First-principles data

Formula, Space group, Case, Method, Remark, Result
the gas-phase dissociative electron attachment e⁻ + B(allyl)Me2 → BMe2⁻ + allyl, -, -, ωB97M-V//ωB97X-D3(BJ), not checked against measurements, thermochemical threshold energy at 0 K 3.73 eV
"polar orthorhombic Hf₀.₅Zr₀.₅O₂ whose cation sites are 6.25% Y and 3.12% Ge, with 1.56% of the O sites vacant to compensate", -, "fully relaxed at zero stress, one Zr₁₅Hf₁₄Y₂GeO₆₃ special quasirandom structure, uniform switching path that exchanges the polar and spacer layers", HSE06 on r²SCAN+rVV10 geometries, -, calculated band gap (at the transition state) 5.25 eV
copper dialuminide, "I4/mcm, tetragonal", "N-O interstitial pair, structure: θ phase, supercell size: 96 sites", r2SCAN meta-GGA, -, N-O distance (in the most stable configuration found) 2.65 Å
amorphous TaN with one added Pt atom, -, "optimized from starting points in the largest free-volume pockets, avg. over sites", r2SCAN meta-GGA, a learned potential made the glass, Bader charge of Pt (at the easiest hop's saddle) -0.56 e; Bader volume of Pt (at the easiest hop's saddle) 20.4 Å³; magnetic moment of Pt (at the easiest hop's saddle) 0.0 μB; distance from Pt to its nearest atom (at the easiest hop's saddle) 2.08 Å
initially bare (110)-oriented rutile TiO₂ after a surface uptake of 1.7 × 10¹⁴ HBr/cm², -, "removal of one surface atom as H2O(g), lateral cell area of 1.15 nm²", HSE06//r²SCAN+rVV10, not checked against measurements; an upper bound; sensitive to the slab's thickness, "removal energy (at the easiest site found, with any ligands taken from the surface) 2.86 eV"
gas-phase reaction ZnMe(NHEt) → ZnMe + NHEt, -, -, ωB97M(2)//PBE0-D3(BJ), not checked against measurements, bond dissociation enthalpy at 298 K 330.4 kJ/mol
aqueous complexation reaction [Ni(H₂O)₆]2+ + NH₃ = [Ni(NH₃)(H₂O)₅]2+ + H₂O, -, -, ωB97M-V/SMD//B3LYP-D4 with no outer waters, this method missed its lab check; the method's mean absolute error on like measurements is 8.1 log units, log10 of the binding constant at 25 °C 6.7; standard Gibbs energy of reaction at 25 °C -38.3 kJ/mol
bare W(110), -, "MoO2Cl2 adsorbed on a full inhibitor layer of dichlorodimethylsilane (bound by SiMe2Cl2 → SiC2H6* + 2 Cl*; 2.0 per nm²), 1.48 nm² cell, gas at 10 Pa", transition-state theory on rev-vdW-DF2//r²SCAN+rVV10, "not checked against measurements; the inhibitors move aside, over an unknown barrier; with estimated vibrations", "log10 of the equilibrium fractional coverage by the intact molecule, ignoring reactions (400 °C) 0.0"
near-interfacial O_i defect in an a-HfO₂/a-In₃GaZn₂O₈ stack, -, "0.9 Å into the amorphous HfO2 from interface 1, bonded to 2 Hf + 1 O at charge +1, bonded to 1 Hf + 1 In + 1 Zn at charge -2", HSE06 hybrid DFT, one site in one model; a metastable level; this method missed its lab check, transition level above valence band of amorphous In3GaZn2O8 (0/-1) 1.98 eV; transition level below conduction band of amorphous In3GaZn2O8 (0/-1) 0.28 eV; transition level above valence band of amorphous HfO2 (0/-1) 2.40 eV; transition level below conduction band of amorphous HfO2 (0/-1) 3.15 eV; transition level above valence band of amorphous In3GaZn2O8 (-1/-2) 1.21 eV; transition level below conduction band of amorphous In3GaZn2O8 (-1/-2) 1.05 eV
gas-phase reaction Zr(OiPr)4 + H2S → Zr(OiPr)3(SH) + iPrOH, -, -, ωB97M-V//PBE0-D3(BJ), not checked against measurements, reaction enthalpy at 298 K 38.2 kJ/mol; Gibbs energy of reaction at 298 K and 1 bar 30 kJ/mol; Gibbs energy of reaction at 500 K and 1 bar 23 kJ/mol; Gibbs energy of reaction at 700 K and 1 bar 15 kJ/mol
InGaZnO₄ in the amorphous phase, -, "O atom (bonded to 2 In and 2 Zn; 3.96 Å from the defect) at an O vacancy (charge 0; the missing O was bonded to 1 In and 3 Zn; nearest metals In at 1.5 Å, Zn at 2.0 Å, Zn at 2.1 Å, Zn at 2.2 Å and Ga at 3.9 Å)", r2SCAN meta-GGA, not checked against measurements; a learned potential made the glass; with the core hole its sign may differ, initial-state O 1s binding-energy shift (relative to its element's mean in the defect-free film) -0.56 eV; initial-state O 1s binding-energy shift (relative to the same atom without the defect) -0.01 eV
wurtzite gallium(III) nitride, -, "complex of a Sc dopant on a Ga site and a vacant Ga site (Sc_{Ga}–Va_{Ga}), total spin moment of 2 μB in the -1 charge state and 1 μB in the -2 charge state", HSE06 hybrid DFT, "the carrier changes its orbital on the way; such barriers missed their lab check, and real ones can be far lower", Marcus capture barrier (electron capture at charge -1) 0.30 eV; Marcus capture barrier (hole capture at charge -2) 0.65 eV
"bare CoSi2(111), ending in a Si-Co-Si trilayer", -, "F atom (in CF2; bonded to C; one of 2 alike) of reacted CF3 (split into CF2 (on Co and Si) and F (on Si)), coverage 0.91 per nm²", RPBE ΔSCF on r²SCAN+rVV10 geometries, "its lab check passed, but had no case like this; other products may be lower", "core-level F 1s binding energy (from the Fermi level, calibrated to one measured line) 685.60 eV"
aluminum, "Fm3̄m, cubic", germanium on the aluminum sublattice at the γus configuration for (111) slip by 1/6[112̄], r2SCAN meta-GGA, -, distance from Ge to its nearest atom (on the site nearest the fault plane) 2.802 Å; distance from Ge to its nearest atom (far from the fault) 2.84 Å; relaxation volume (far from the fault) 1.8 Å³
ZB gallium(III) arsenide, -, "Hf dopant on a Ga site (Hf_{Ga}), charge state +1, free-carrier scattering neglected, defect concentration 1 × 10²⁰ cm⁻³", HSE06 (partly with r²SCAN force constants) + T-matrix and Boltzmann transport, "the same calculation in r2SCAN missed its lab check on dopants that give free carriers; the defect's scattering is probably a little low; from a small supercell, whose images affect the defect strongly", mean phonon-defect scattering rate from the force-constant change alone (0.5 THz) 0.062 ns⁻¹; mean phonon-defect scattering rate from the force-constant change alone (1 THz) 1.3 ns⁻¹; mean phonon-defect scattering rate from the force-constant change alone (1.5 THz) 11 ns⁻¹; mean phonon-defect scattering rate from the force-constant change alone (2 THz) 65 ns⁻¹; mean phonon-defect scattering rate from the force-constant change alone (3 THz) 36 ns⁻¹; mean phonon-defect scattering rate from the force-constant change alone (4 THz) 4.4 ns⁻¹
gas-phase dissociation Sn(SiMe3)Cl3 → SnCl3 + SiMe3, -, -, r²SCAN-D4//ωB97X-D3(BJ), not checked against measurements, bond dissociation energy at 0 K 2.89 eV
surface reaction H₂(ads) → 2 H(ads) on Ru(0001) with 1.3 preadsorbed EtCp ligands per nm², -, simulation cell of 1.59 nm² in the surface plane, optB88-vdW//rev-vdW-DF2, not checked against measurements; an adsorbed state may be short-lived, reaction energy (each species adsorbed separately) -0.60 eV
"dissociative attachment of a free electron to MoHCl₄ (gas phase, products MoHCl₃⁻ and Cl)", -, -, r²SCAN-D4//ωB97X-D3(BJ), not checked against measurements, thermochemical threshold energy at 0 K 0.23 eV
OH-terminated amorphous SiO₂ (4.1 OH nm⁻²), -, "band of the antisymmetric deformation of CH3 bonded to N (the lower in wavenumber of 2 such; 2 modes per cell) at the reacting site after the step O-H* + O-Hf(NEtMe)3* → (O)2Hf(NEtMe)2* + HNEtMe (earlier: Hf(NEtMe)4 binds at O-H and loses NEtMe as HNEtMe), lateral cell size 1.5 nm²", rev-vdW-DF2, "not checked against measurements; one small patch, and a learned potential made the glass; the product may have lower forms", "infrared intensity (per cell, field normal to the surface) 7.9 km/mol"
O vacancy near the amorphous HfO₂/amorphous InGaZn₄O₇ interface, -, "0.2 Å deep in a-HfO₂, measured from interface 1", TASK, one site in one model; one charge is only metastable; the defect moves or rebonds away from this site; includes a wider rearrangement of the stack; a lower structure may be missing; the same calculation in HSE06 missed its lab check, transition level above valence band of amorphous InGaZn4O7 (+2/+1) 5.09 eV
ordered Hf₀.₅Zr₀.₅O₂, "Cmmm, orthorhombic", N at an interstitial site (Nᵢ), DD-RSH-CAM, a lower state may be missing; a further charge may be stable; this method missed its lab check, highest stable charge 3 e; lowest stable charge -3 e
Si-Ge bond breaking by HF₂⁻(aq) in SiGe modeled as a Si(SiH₃)₂(OH)-GeH₃ cluster, -, "3 additional explicit H₂O, etchant at 1 mol L⁻¹, associative reaction path", ωB97M-V/C-PCM//B3LYP-D4, "this method missed its lab check; in ωB97M-V/SMD it lies below a neighboring minimum, so is no barrier from that side", "Gibbs energy of the third transition state relative to the separated reactants (H transfer, 25 °C) 33.4 kJ/mol"
(0001) face of beta-Si₃N₄ carrying 6.0 NH₂ sites and 6.0 NH sites per nm², -, "band of the symmetric N-H stretch of weakly hydrogen-bonded NH2 bonded to Si (one mode per cell) at the reacting site after the step N-H* + SiMe3Cl → N-SiMe2Cl* + CH4, lateral cell size 1.5 nm²", HSE06-D3(BJ), the product may have lower forms, mean length of the stretching bonds 1.010 Å
aqueous cleavage of the B-O bond of B(OH)2-OPO(OH)2 (a cluster model of borophosphosilicate glass) by HF, -, "3 additional explicit H₂O, etchant at 1 mol L⁻¹, associative reaction path", PBE0-D3(BJ)/SMD//B3LYP-D4, this method missed its lab check, "Gibbs energy of the reactant complex relative to the separated reactants (25 °C) -11.8 kJ/mol; Gibbs energy of the first transition state relative to the separated reactants (B-F forms and H transfer, 25 °C) 21.6 kJ/mol; Gibbs energy of the intermediate relative to the separated reactants (adduct, 25 °C) -21.0 kJ/mol; Gibbs energy of the second transition state relative to the separated reactants (B-O breaks, 25 °C) 1.2 kJ/mol; Gibbs energy of the product complex relative to the separated reactants (25 °C) -21.8 kJ/mol"